| compound | space group | system | method | remark | result |
|---|---|---|---|---|---|
| gas-phase reaction HfCpCl3 + Si(NH2)(OSiH3)3 → Hf(NHSi(OSiH3)3)CpCl2 + HCl | - | second reactant: a molecular model of an amino group on oxide; surface modeled: silicon oxynitride | ωB97X-D3(BJ) | - | Hf–Cl bond distance (reacting bond, first reactant) 2.35 Å; MBO(Hf–Cl) for the reacting bond in the first reactant 1.10; Hf Hirshfeld charge (first reactant) 0.56 e; length of the reacting H–N bond in the second reactant 1.01 Å; Mayer bond index for the H-N bond that reacts in the second reactant 0.93 |
| dissociation of adsorbed CH₃O into adsorbed CH₃ and O on Rh(100) | - | - | harmonic transition-state theory on RPBE//rev-vdW-DF2 | - | log₁₀ of the forward rate constant k_f (s⁻¹) at 200 °C -2.6; log₁₀ of the forward rate constant k_f (s⁻¹) at 300 °C 0.2; log₁₀ of the forward rate constant k_f (s⁻¹) at 400 °C 2.2; lg(k_rev/s⁻¹) at 300 °C, site-normalised, unit coverages -1.0 |
| 4H-SiC | - | vacancy–Ge complex (V(C)–Ge(Si)), Si_h–C_k site pair, total magnetization 0 μ_B (q = +2) and 1 μ_B (q = +1) | HSE06 + one-dimensional multiphonon theory | the carrier changes its orbital on the way; such values missed their lab check badly, and real capture can be far faster | hole-capture cross section of the +1 charge state at 300 K, direct multiphonon process 1.4e-21 cm²; hole-capture cross section of the +1 charge state at 150 K, direct multiphonon process 4.6e-23 cm²; hole-capture cross section of the +1 charge state at 450 K, direct multiphonon process 1.4e-20 cm²; hole trapping coefficient at 300 K via direct multiphonon emission, trap charge state +1 prior to capture 1.3e-14 cm³/s; activation energy of the hole capture cross section near 300 K for charge state +1 0.14 eV |
| HfO₂(1̄11) (monoclinic, fluorinated, F coverage 18.3 nm⁻²) | - | surface Hf atom (bonded to 3 O and 4 F, and to O of the adsorbate; 2.2 Å below the adsorbate-free surface's top heavy atom) beside intact adsorbed W(CO)6, coverage 0.76 × 10¹⁴ cm⁻² | r2SCAN ΔSCF on r2SCAN+rVV10 geometries | its lab check passed, but had no case like this; the surface is metastable, as it has a lower form; its calibration, in a metal, may not carry over; a bond of the surface opens; less sure, as electrons probably drifted into a level that the hole pulls down; less sure for a transition metal in a compound | BE(Hf 4f7/2) relative to E_vac of the surface prior to adsorption (single-line experimental calibration) 24.70 eV |
| OH adsorbed on GaN(0001), with three F for every four top Ga atoms | - | coverage 0.95 per nm², intact | rev-vdW-DF2//r2SCAN+rVV10 | not checked against measurements; a self-trapped state could be lower; the gap nearly closes, so it's sensitive to the cell and method; the slab has an unscreened polarization field; a bond of the surface opens | adsorption energy (negative if bound) -2.34 eV |
| AlN | - | Zn–Hf complex (Zn(Al)–Hf(Al)), charge +1, spin 1/2, about Cs symmetry, nucleus: Hf with 5 N at 2.02 to 2.94 Å, part of the defect, 4.98 Å from the atom with the most spin | DD-PBE0 on HSE06 geometries | the isotropic part lacks core polarization | A_iso(¹⁷⁷Hf) 10.1 MHz; axial part (A∥ − A_iso)/2 of the ¹⁷⁷Hf hyperfine tensor 1.00 MHz |
| Al(C₂H₅)₃ on Al/Sc-terminated Al₃Sc(111) in the presence of preadsorbed iodine (5.2 × 10¹⁴ atoms/cm²) | - | supercell area of 1.16 nm² | RPBE//rev-vdW-DF2 | the same calculation in rev-vdW-DF2 missed its lab check on clean surfaces; it binds differently on the clean surface | coverage-induced change in adsorption energy from the clean surface (positive if weaker) 0.46 eV |
| As₂Se₃ | C2/m | substitutional Ba on the As site (Ba(As)), Wyckoff position 4i, 6-fold coordinated by Se, average bond length 2.68 Å | DD-RSH-CAM | - | closest barium–selenium distance, charge state +1 3.09 Å; barium displacement from the lattice site in the +1 charge state 1.34 Å; closest barium–selenium distance, charge state -1 3.00 Å; barium displacement from the lattice site in the -1 charge state 0.98 Å |
| gaseous Y(iPr)Cl2 | - | name: dichloro(isopropyl)yttrium | ωB97X-D3(BJ) | - | ZPVE 2.550 eV |
| CF₃C(O)₂CHC(CF₃)O* → hfac* + O* on Ir(100) | - | hfac: hexafluoroacetylacetonate | r2SCAN+rVV10//rev-vdW-DF2 | the same calculation in rev-vdW-DF2 missed its lab check | activation barrier relative to the adsorbed reactant 0.33 eV |
| substitutional antimony on an tungsten site in a-W₄N | - | unweighted average over sites | PBEsol on r2SCAN geometries | not checked against measurements; a learned potential made the glass | energy of substitution with Sb and W chemical potentials taken from the bulk elements 0.99 eV |
| clean (2×2)-reconstructed InAs(111)B surface | - | reaction Sb(CH3)3(g) → Sb(CH3)2* + CH3* (dissociative adsorption) at two atoms of one trimer (bare As and bare As), 1.92 nm² supercell | RPBE//r2SCAN+rVV10 | not checked against measurements; other bonds change too | E_rxn (product vs. separated reactants) 1.17 eV |
| Al vacancy in the interfacial region of pseudomorphic Al₀.₅Ga₀.₅N on GaN(0001) | - | d = 1.6 Å from interface 1 into Al₀.₅Ga₀.₅N, the Ga face (0001) of GaN against Al₀.₅Ga₀.₅N, 4-fold N coordination | HSE06 | one site in one model; the defect moves or rebonds away from this site; a broken-symmetry spin state; this method missed its lab check | effective electron correlation energy, U_eff, of the defect in charge state +2 -0.14 eV; effective electron correlation energy, U_eff, of the defect in charge state +1 -0.21 eV |
| NiAl | Pm3̄m | random substitution of aluminum by tin, Al-site fraction 12%, overall site fraction 6.1/100, no phonons, direction-averaged | PBEsol + Kubo-Greenwood | - | residual resistivity ρ_0 4.5 μΩ cm; residual electrical resistivity normalized by defect concentration 0.73 μΩ cm per % of sites |
| VN | P-6m2 | Au migration by the vacancy mechanism, on V's site, paired with a vacancy of V | PBEsol on r2SCAN geometries | the same calculation in r2SCAN missed its lab check; a structure wasn't relaxed in its final electronic state | diffusion activation energy at constant vacancy concentration 2.48 eV |
| gaseous Se(NHMe)2 | - | name: bis(methylamido)selenium | binary-encounter-Bethe (BEB) theory on Hartree-Fock orbitals with an ωB97M-V threshold | this method missed its lab check | maximum total EI cross section 14.1 Å² |